Simulation summary

amorphous Ga-Zn oxide (Ga:Zn = 5:1), Ga atom (bonded to 4 O at 1.82 to 1.92 Å) (the 2nd highest in coupling of 3 such), defect-free, quenched sample 6; LAK on r2SCAN geometries (remark: such values missed their lab check; a learned potential made the glass); ⁷¹Ga quadrupolar coupling constant C_Q -14.0 MHz
amorphous InGaZnO<sub>4</sub> generated with a cooling rate of 270 K/ps, Ga atom (bonded to 4 O; 3.14 Å from the defect) at an O vacancy (charge +2; the missing O was bonded to 1 In, 1 Ga and 1 Zn; nearest metals Zn at 1.9 Å, In at 2.2 Å, Zn at 2.5 Å, Ga at 3.1 Å and Zn at 3.4 Å); HSE06 on r2SCAN geometries (remark: such values missed their lab check; a learned potential made the glass; includes a lasting rearrangement of the glass); ⁷¹Ga quadrupolar coupling constant C_Q -21.9 MHz